Computed values

HSE06 predicts that N-on-O substitutional defect near the amorphous Al<sub>2</sub>O<sub>3</sub>/amorphous InGaZn<sub>4</sub>O<sub>7</sub> heterointerface (2.2 Å into the amorphous InGaZn4O7 from interface 1, at a site bonded to 4 Zn) (remark: one site in one model; the glass itself may hold the carrier; this method missed its lab check) has a vertical charge transition level above the VBM of amorphous InGaZn<sub>4</sub>O<sub>7</sub> (charge 0 → -1) of 2.86 eV, an E<sub>relax</sub> after vertical transition (0 → -1) of 1.10 eV, a vertical charge transition level above the VBM of amorphous InGaZn<sub>4</sub>O<sub>7</sub> (charge -1 → 0) of 0.77 eV, an E<sub>relax</sub> after vertical transition (-1 → 0) of 0.99 eV and a mass-weighted displacement ΔQ between charge states 0 and -1 of 4.1 amu^½ Å.